{"compound": "Al₆Ir₅Fe", "space_group": "Cmmm", "system": "wavelength: 633, thickness: 10", "method": "r2SCAN, for the best-conducting or the mean polarisation", "remark": "above a zero of ε1 at 1.12 eV that is too damped to count", "lowest plasmon energy for the most conductive or the average polarisation [eV]": 23.97}
{"compound": "V₃Sb", "space_group": "Pm-3m", "method": "r2SCAN", "shear modulus [GPa]": 73, "modulus of elasticity [GPa]": 193}
{"compound": "Cu2HgSiSe2S2", "space_group": "C2", "method": "strained cells' levels (r2SCAN, without spin-orbit coupling)", "electron deformation potential [eV]": 5.4}
{"compound": "CdMgO₂", "space_group": "R-3m", "method": "HSE06 with spin-orbit coupling where it matters, averaged at 300 K, over all directions", "⟨mh*⟩ (HSE06) [m_0]": 1.25}